Simulation summary

At the ωB97M-V//ωB97X-D3(BJ) level, the gas-phase dissociation Sn(vinyl)3 → Sn(vinyl)2 + C2H3 (remark: not checked against measurements) shows a BDE at 0 K of 1.85 eV.

At the PBE0-D3(BJ)//ωB97X-D3(BJ) level, the dissociation of CF₃CHFCHF₂ into CF₃CHFCHF and F in the gas phase (parent molecule: 1,1,1,2,3,3-hexafluoropropane) (remark: not checked against measurements) shows a BDE at 0 K of 4.82 eV.

At the r2SCAN-D4//ωB97X-D3(BJ) level, the dissociation of GaF(OH)₂ into Ga(OH)₂ and F in the gas phase (remark: not checked against measurements) shows a BDE at 0 K of 5.23 eV.

According to CCSD(T)//ωB97X-D3(BJ), the gas-phase dissociation GeH2(PMe3) → GeH2 + PMe3 (remark: not checked against measurements) has a BDE at 0 K of 1.43 eV.

At the r2SCAN-D4//ωB97X-D3(BJ) level, the gas-phase dissociation IO2 → IO + O (remark: not checked against measurements) shows a BDE at 0 K of 2.66 eV.

At the B2GP-PLYP-D3(BJ)//ωB97X-D3(BJ) level, the splitting of a free [InI₃]2 molecule into two separate InI₃ monomers (remark: not checked against measurements) shows a BDE at 0 K of 1.26 eV.

At the CCSD(T)//ωB97X-D3(BJ) level, the dissociation of ZrCl₃ into ZrCl₂ and Cl in the gas phase (remark: not checked against measurements) shows a BDE at 0 K of 5.28 eV.

According to r2SCAN-D4//ωB97X-D3(BJ), the gas-phase dissociation WCp(CO) → W(CO) + Cp (remark: not checked against measurements; a ground state's spin is unsure) has a BDE at 0 K of 4.41 eV.

At the r2SCAN-D4//ωB97X-D3(BJ) level, the gas-phase dissociation SiF2Br2 → SiF2Br + Br (remark: not checked against measurements) shows a BDE at 0 K of 4.01 eV.

According to ωB97M-V//ωB97X-D3(BJ), the gas-phase dissociation GaMe2(CH2SiMe3) → GaMe2 + CH2SiMe3 (remark: not checked against measurements) has a BDE at 0 K of 3.30 eV.

At the CCSD(T)//ωB97X-D3(BJ) level, the dissociation of LaF₂ into LaF and F in the gas phase (remark: not checked against measurements) shows a BDE at 0 K of 6.56 eV.

According to CCSD(T)//ωB97X-D3(BJ), the dissociation of RuO₂Br₂ into RuO₂Br and Br in the gas phase (remark: not checked against measurements; some of this molecule's thresholds have a large triples correction) has a BDE at 0 K of 1.91 eV.

At the PBE0-D3(BJ)//ωB97X-D3(BJ) level, the dissociation of SiBrI₂ into SiI₂ and Br in the gas phase (remark: not checked against measurements) shows a BDE at 0 K of 2.45 eV.

At the CCSD(T)//ωB97X-D3(BJ) level, the dissociation of HfFCl₂ into HfCl₂ and F in the gas phase (remark: not checked against measurements; spin-contaminated) shows a BDE at 0 K of 6.74 eV.

At the ωB97M-V//ωB97X-D3(BJ) level, the gas-phase dissociation GaMe3(PH3) → GaMe3 + PH3 (remark: not checked against measurements) shows a BDE at 0 K of 0.25 eV.

According to PBE0-D3(BJ)//ωB97X-D3(BJ), the gas-phase dissociation Mo(CO)(PMe3) → Mo(PMe3) + CO (remark: not checked against measurements; a ground state's spin is unsure) has a BDE at 0 K of 1.74 eV.

At the B2GP-PLYP-D3(BJ)//ωB97X-D3(BJ) level, the gas-phase dissociation AlH2(iPr) → AlH2 + iPr (remark: not checked against measurements) shows a BDE at 0 K of 2.96 eV.

According to PBE0-D3(BJ)//ωB97X-D3(BJ), the dissociation of SiHBrI₂ into SiHI₂ and Br in the gas phase (remark: not checked against measurements) has a BDE at 0 K of 3.68 eV.

According to B2GP-PLYP-D3(BJ)//ωB97X-D3(BJ), the dissociation of WO₂Br into WO₂ and Br in the gas phase (remark: not checked against measurements) has a BDE at 0 K of 4.30 eV.

According to r2SCAN-D4//ωB97X-D3(BJ), the gas-phase dissociation ZnHBr → ZnBr + H (remark: not checked against measurements) has a BDE at 0 K of 3.27 eV.

According to CCSD(T)//ωB97X-D3(BJ), the gas-phase dissociation SrMe2 → SrMe + CH3 (remark: not checked against measurements) has a BDE at 0 K of 1.96 eV.

At the PBE0-D3(BJ)//ωB97X-D3(BJ) level, the gas-phase dissociation In(Me-amd) → In + Me-amd (Me-amd: N,N'-dimethylacetamidinato) (remark: not checked against measurements) shows a BDE at 0 K of 3.13 eV.

At the ωB97M-V//ωB97X-D3(BJ) level, the gas-phase dissociation Ru(CO)4 → Ru(CO)3 + CO (remark: not checked against measurements) shows a BDE at 0 K of 1.61 eV.

At the CCSD(T)//ωB97X-D3(BJ) level, the dissociation of RhClBr into RhBr and Cl in the gas phase (remark: not checked against measurements) shows a BDE at 0 K of 3.08 eV.

According to ωB97M-V//ωB97X-D3(BJ), the dissociation of gaseous Ni(CO)₂(OH₂) into Ni(CO)(OH₂) and CO (remark: not checked against measurements) has a BDE at 0 K of 1.07 eV.

According to PBE0-D3(BJ)//ωB97X-D3(BJ), the dissociation of WF₂Cl₃ into WFCl₃ and F in the gas phase (remark: not checked against measurements) has a BDE at 0 K of 4.50 eV.

At the r2SCAN-D4//ωB97X-D3(BJ) level, the gas-phase dissociation SiH3(OEt) → SiH2(OEt) + H (remark: not checked against measurements) shows a BDE at 0 K of 3.72 eV.

According to B2GP-PLYP-D3(BJ)//ωB97X-D3(BJ), the gas-phase dissociation nOctSH → CH3CH2CH2CH2CH2CH2CH2CH2 + SH (parent molecule: 1-octanethiol) (remark: not checked against measurements) has a BDE at 0 K of 3.06 eV.

At the B2GP-PLYP-D3(BJ)//ωB97X-D3(BJ) level, the gas-phase dissociation PCl2(SMe) → PCl2 + SMe (remark: not checked against measurements) shows a BDE at 0 K of 2.61 eV.

According to B2GP-PLYP-D3(BJ)//ωB97X-D3(BJ), the gas-phase dissociation AcOtBu → tBu + OAc (parent molecule: tert-butyl acetate) (remark: not checked against measurements) has a BDE at 0 K of 3.65 eV.

According to PBE0-D3(BJ)//ωB97X-D3(BJ), the gas-phase dissociation Fe(CO)4(PH3) → Fe(CO)4 + PH3 (remark: not checked against measurements; the double hybrid and the other functionals disagree; a ground state's spin is unsure) has a BDE at 0 K of 1.31 eV.

According to ωB97M-V//ωB97X-D3(BJ), the gas-phase dissociation ZrCpH → ZrCp + H (remark: not checked against measurements; a ground state's spin is unsure) has a BDE at 0 K of 3.25 eV.